DFT results

Ba2SrCa (F-43m), Cd substituting for Ca, 1 in 8 by r²SCAN+SOC → electronic DOS in a window of about ±0.4 eV centered on the Fermi energy 1.375 states/eV per atom